Calculated properties

Task: estimate the r²SCAN result for RhPd2Pt2 [C2/m].
Answer: net spin moment 0.53 Bohr magnetons per atom

Q: What does r²SCAN+SOC give for C15H17IO3 [No. 2]?
A: The spin-splitting energy ΔE (VB) is 0.00 meV, the valence-band spin-splitting constant is 0.00 eV Å, the CB spin splitting is 0.00 meV and the linear spin-splitting coefficient of the conduction band is 0.00 eV Å.